{"compound": "Li3Sc3USe8", "space_group": "R-3m", "method": "HSE06", "computed least direct gap [eV]": 1.83}
{"compound": "MnCdSe₂", "space_group": "P3m1", "method": "HSE06", "computed least direct gap [eV]": 2.31}
{"compound": "Ga₆CaSe₁₀", "space_group": "C2", "method": "HSE06", "computed least direct gap [eV]": 2.45, "computed band gap with spin-orbit coupling [eV]": 2.41}
{"compound": "Ga₂Si₂O₇", "space_group": "P2₁/c", "method": "HSE06", "computed least direct gap [eV]": 5.87, "computed band gap with spin-orbit coupling [eV]": 5.83}
{"compound": "silicon pyrophosphate", "space_group": "P6₃/m", "method": "HSE06", "computed least direct gap [eV]": 8.19, "computed band gap with spin-orbit coupling [eV]": 8.19}
{"compound": "SnFr₆Cl₈", "space_group": "R3̄", "method": "HSE06", "computed least direct gap [eV]": 4.58, "computed band gap with spin-orbit coupling [eV]": 4.52, "computed least direct gap with spin-orbit coupling [eV]": 4.52}
{"compound": "AlInCu₂S₄", "space_group": "I4̄", "method": "HSE06", "computed least direct gap [eV]": 2.07, "computed band gap with spin-orbit coupling [eV]": 2.05}
{"compound": "InCsCl₄", "space_group": "I4₁/a", "method": "HSE06", "computed least direct gap [eV]": 5.28, "computed band gap with spin-orbit coupling [eV]": 5.26}
{"compound": "RhGaLi₄O₆", "space_group": "C2", "method": "HSE06", "computed least direct gap [eV]": 0.97}
{"compound": "KNiAsF6", "space_group": "P3", "method": "HSE06", "computed least direct gap [eV]": 5.57}
{"compound": "ScNaB₁₄", "space_group": "Imma", "method": "HSE06", "computed least direct gap [eV]": 1.30, "computed band gap with spin-orbit coupling [eV]": 1.06}
{"compound": "Al2S2ICl", "space_group": "Cm", "method": "HSE06", "computed least direct gap [eV]": 2.77, "computed band gap with spin-orbit coupling [eV]": 2.70, "computed least direct gap with spin-orbit coupling [eV]": 2.71}
{"compound": "Sb2O2(Se2O5)(SeO3)2", "space_group": "Pc", "method": "r2SCAN", "computed least direct gap [eV]": 2.80, "computed band gap with spin-orbit coupling [eV]": 2.80}
{"compound": "Tl2GaPaF8", "space_group": "I-4m2", "method": "HSE06", "computed least direct gap [eV]": 4.40, "computed band gap with spin-orbit coupling [eV]": 4.13, "computed least direct gap with spin-orbit coupling [eV]": 4.19}
{"compound": "MgMn₅CrP₆O₂₄", "space_group": "P1", "method": "r2SCAN+U", "computed least direct gap [eV]": 1.54}
{"compound": "AgTeS", "space_group": "P1", "method": "HSE06", "computed least direct gap [eV]": 1.01, "computed band gap with spin-orbit coupling [eV]": 0.78, "computed least direct gap with spin-orbit coupling [eV]": 1.03}